DFT results

We ran r2SCAN+rVV10 on VSeCl (C2/m) and found that its number of electrons in occupied 3d states per V atom is 3.7, its band center ε_3d − E_VBM of occupied V states is -1.82 eV, its number of electrons in occupied 4p states per Se atom is 4.5, its band center ε_4p − E_VBM of occupied Se states is -2.59 eV, its number of electrons in occupied 3p states per Cl atom is 5.4 and its band center ε_3p − E_VBM of occupied Cl states is -4.56 eV.

We ran r2SCAN on WNb₅Ta₄ (P4/mmm) and found that its number of electrons in occupied 5d states per Ta atom is 3.9, its band center ε_5d − EF of occupied Ta states is -1.64 eV, its number of electrons in occupied 4d states per Nb atom is 4.3, its band center ε_4d − EF of occupied Nb states is -1.78 eV, its number of electrons in occupied 5d states per W atom is 4.9 and its band center ε_5d − EF of occupied W states is -1.92 eV.

We ran r2SCAN+rVV10 on K₅Cs₂O₂Br₃ (I4/mmm) and found that its number of electrons in occupied 4p states per Br atom is 5.7 and its band center ε_4p − E_VBM of occupied Br states is -3.83 eV.

We ran r2SCAN on SnIn₄Ag (Fddd) and found that its number of electrons in occupied 5s states per Sn atom is 1.6, its band center ε_5s − EF of occupied Sn states is -6.58 eV, its number of electrons in occupied 5p states per Sn atom is 2.4 and its band center ε_5p − EF of occupied Sn states is -2.97 eV.

When Pd₅BaAs₃ (Cmcm) is calculated with r2SCAN, the number of electrons in occupied 4p states per As atom is 3.7 and the band center ε_4p − EF of occupied As states is -4.08 eV.

When AlAu₂Pd₈ (C2/m) is calculated with r2SCAN, the number of electrons in occupied 4d states per Pd atom is 9.3, the band center ε_4d − EF of occupied Pd states is -2.46 eV, the number of electrons in occupied 5d states per Au atom is 9.7, the band center ε_5d − EF of occupied Au states is -4.04 eV, the number of electrons in occupied 3p states per Al atom is 1.9 and the band center ε_3p − EF of occupied Al states is -3.85 eV.

We ran r2SCAN on Pt₆NiGe (Fmmm) and found that its number of electrons in occupied 4p states per Ge atom is 2.8 and its band center ε_4p − EF of occupied Ge states is -5.37 eV.

When Bi₂Ba₆AsP (P2₁/c) is calculated with r2SCAN+rVV10, the number of electrons in occupied 5p states per Ba atom is 6.0, the band center ε_5p − E_VBM of occupied Ba states is -13.23 eV, the number of electrons in occupied 6s states per Bi atom is 1.8, the band center ε_6s − E_VBM of occupied Bi states is -9.25 eV, the number of electrons in occupied 6p states per Bi atom is 4.9 and the band center ε_6p − E_VBM of occupied Bi states is -0.71 eV.

We ran r2SCAN on ScInO (R-3m) and found that its number of electrons in occupied 2p states per O atom is 4.9 and its band center ε_2p − EF of occupied O states is -6.29 eV.

We ran r2SCAN on BiNb₆Ta (Pm3̄) and found that its number of electrons in occupied 5d states per Ta atom is 3.8, its band center ε_5d − EF of occupied Ta states is -1.99 eV, its number of electrons in occupied 4d states per Nb atom is 4.3, its band center ε_4d − EF of occupied Nb states is -1.94 eV, its number of electrons in occupied 6s states per Bi atom is 1.5 and its band center ε_6s − EF of occupied Bi states is -12.33 eV.

When InNiTh (P6̄2m) is calculated with r2SCAN, the number of electrons in occupied 5s states per In atom is 1.1, the band center ε_5s − EF of occupied In states is -5.94 eV, the number of electrons in occupied 5p states per In atom is 2.2 and the band center ε_5p − EF of occupied In states is -2.47 eV.

We ran r2SCAN+U on Ni₃Fe₄P₆O₂₄ (P1̄) and found that its number of electrons in occupied 2p states per O atom is 5.1 and its band center ε_2p − E_VBM of occupied O states is -3.12 eV.

When PtSr₈P₂ (C2/m) is calculated with r2SCAN, the number of electrons in occupied 5d states per Pt atom is 9.6, the band center ε_5d − EF of occupied Pt states is -2.97 eV, the number of electrons in occupied 3p states per P atom is 5.0 and the band center ε_3p − EF of occupied P states is -2.36 eV.

We ran r2SCAN on CsSbBrF₃ (P1̄) and found that its number of electrons in occupied 5p states per Cs atom is 6.0, its band center ε_5p − E_VBM of occupied Cs states is -6.38 eV, its number of electrons in occupied 5s states per Sb atom is 1.7, its band center ε_5s − E_VBM of occupied Sb states is -6.05 eV, its number of electrons in occupied 5p states per Sb atom is 1.3 and its band center ε_5p − E_VBM of occupied Sb states is -3.89 eV.

When C2H9N4O5P (P-1) is calculated with r2SCAN+rVV10, the number of electrons in occupied 2p states per C atom is 1.8, the band center ε_2p − E_VBM of occupied C states is -6.02 eV, the number of electrons in occupied 1s states per H atom is 0.5, the band center ε_1s − E_VBM of occupied H states is -7.39 eV, the number of electrons in occupied 3p states per P atom is 1.1 and the band center ε_3p − E_VBM of occupied P states is -5.31 eV.

We ran r2SCAN+rVV10 on H2SO4 (C2/c) and found that its number of electrons in occupied 1s states per H atom is 0.4, its band center ε_1s − E_VBM of occupied H states is -8.20 eV, its number of electrons in occupied 3p states per S atom is 1.3, its band center ε_3p − E_VBM of occupied S states is -6.24 eV, its number of electrons in occupied 2p states per O atom is 4.8 and its band center ε_2p − E_VBM of occupied O states is -2.77 eV.

When Pt₂NiY₃ (P2₁/m) is calculated with r2SCAN, the number of electrons in occupied 4d states per Y atom is 2.0, the band center ε_4d − EF of occupied Y states is -2.48 eV, the number of electrons in occupied 3d states per Ni atom is 8.9, the band center ε_3d − EF of occupied Ni states is -1.50 eV, the number of electrons in occupied 5d states per Pt atom is 9.0 and the band center ε_5d − EF of occupied Pt states is -3.62 eV.

We ran r2SCAN+rVV10 on C₁₀H₁₅ClN₄O₂S (P1̄) and found that its number of electrons in occupied 2p states per C atom is 2.6, its band center ε_2p − E_VBM of occupied C states is -5.70 eV, its number of electrons in occupied 1s states per H atom is 0.6, its band center ε_1s − E_VBM of occupied H states is -6.14 eV, its number of electrons in occupied 2p states per O atom is 4.6 and its band center ε_2p − E_VBM of occupied O states is -4.80 eV.

When K4ScPu3S8 (R-3m) is calculated with r2SCAN+rVV10, the number of electrons in occupied 3p states per S atom is 4.8 and the band center ε_3p − E_VBM of occupied S states is -3.03 eV.

When SnNiTb (Pnma) is calculated with r2SCAN, the number of electrons in occupied 5d states per Tb atom is 2.2, the band center ε_5d − EF of occupied Tb states is -2.32 eV, the number of electrons in occupied 3d states per Ni atom is 8.9, the band center ε_3d − EF of occupied Ni states is -1.67 eV, the number of electrons in occupied 5s states per Sn atom is 1.3 and the band center ε_5s − EF of occupied Sn states is -7.83 eV.

When C₃₂H₂₆Mn₂N₄O₁₀ (P1̄) is calculated with r2SCAN+rVV10, the number of electrons in occupied 2p states per C atom is 2.5, the band center ε_2p − E_VBM of occupied C states is -6.25 eV, the number of electrons in occupied 2p states per O atom is 4.8 and the band center ε_2p − E_VBM of occupied O states is -4.69 eV.

We ran r2SCAN on Ga₂Zn₂Pt₂Mg (R3̄m) and found that its number of electrons in occupied 4p states per Ga atom is 2.8 and its band center ε_4p − EF of occupied Ga states is -3.78 eV.

We ran r2SCAN on La6Ag2N (P21/c) and found that its number of electrons in occupied 5d states per La atom is 2.1, its band center ε_5d − EF of occupied La states is -1.31 eV, its number of electrons in occupied 4f states per La atom is 0.1, its band center ε_4f − EF of occupied La states is -1.51 eV, its number of electrons in occupied 4d states per Ag atom is 9.7 and its band center ε_4d − EF of occupied Ag states is -5.25 eV.

We ran r2SCAN+rVV10 on Sr11P10 (Immm) and found that its number of electrons in occupied 3p states per P atom is 4.5 and its band center ε_3p − E_VBM of occupied P states is -2.24 eV.

When La12Co5Pd (C2/m) is calculated with r2SCAN+rVV10, the number of electrons in occupied 5d states per La atom is 2.2, the band center ε_5d − EF of occupied La states is -1.59 eV, the number of electrons in occupied 4f states per La atom is 0.2, the band center ε_4f − EF of occupied La states is -1.43 eV, the number of electrons in occupied 3d states per Co atom is 8.0 and the band center ε_3d − EF of occupied Co states is -1.67 eV.

We ran r2SCAN on La4Sn2Bi (I-42d) and found that its number of electrons in occupied 5d states per La atom is 2.0, its band center ε_5d − EF of occupied La states is -1.90 eV, its number of electrons in occupied 4f states per La atom is 0.1, its band center ε_4f − EF of occupied La states is -1.40 eV, its number of electrons in occupied 5s states per Sn atom is 1.4 and its band center ε_5s − EF of occupied Sn states is -7.01 eV.

We ran r2SCAN on Zn2TeS (Cm) and found that its number of electrons in occupied 3d states per Zn atom is 10, its band center ε_3d − E_VBM of occupied Zn states is -6.94 eV, its number of electrons in occupied 5s states per Te atom is 1.9, its band center ε_5s − E_VBM of occupied Te states is -11.15 eV, its number of electrons in occupied 5p states per Te atom is 5.1 and its band center ε_5p − E_VBM of occupied Te states is -2.37 eV.

We ran r2SCAN on HfZrPd2Cu2Ga2 (P-4m2) and found that its number of electrons in occupied 3d states per Cu atom is 9.7, its band center ε_3d − EF of occupied Cu states is -3.37 eV, its number of electrons in occupied 4s states per Ga atom is 1.2, its band center ε_4s − EF of occupied Ga states is -7.10 eV, its number of electrons in occupied 4p states per Ga atom is 2.7 and its band center ε_4p − EF of occupied Ga states is -3.15 eV.

When GaZn₇Y₂ (P4̄m2) is calculated with r2SCAN, the number of electrons in occupied 4d states per Y atom is 2.6, the band center ε_4d − EF of occupied Y states is -1.95 eV, the number of electrons in occupied 3d states per Zn atom is 10, the band center ε_3d − EF of occupied Zn states is -7.46 eV, the number of electrons in occupied 4s states per Ga atom is 1.5 and the band center ε_4s − EF of occupied Ga states is -6.69 eV.

We ran r2SCAN on SnAu₃Ag₇ (P3m1) and found that its number of electrons in occupied 5p states per Sn atom is 3.2 and its band center ε_5p − EF of occupied Sn states is -3.81 eV.

When PdNb₅ (Cmmm) is calculated with r2SCAN, the number of electrons in occupied 4d states per Nb atom is 4.2, the band center ε_4d − EF of occupied Nb states is -1.90 eV, the number of electrons in occupied 4d states per Pd atom is 9.1 and the band center ε_4d − EF of occupied Pd states is -3.93 eV.

We ran r2SCAN on Ni₈Ge₂Sb (C2/m) and found that its number of electrons in occupied 3d states per Ni atom is 8.9, its band center ε_3d − EF of occupied Ni states is -1.90 eV, its number of electrons in occupied 4s states per Ge atom is 1.5, its band center ε_4s − EF of occupied Ge states is -9.92 eV, its number of electrons in occupied 4p states per Ge atom is 3.1 and its band center ε_4p − EF of occupied Ge states is -4.63 eV.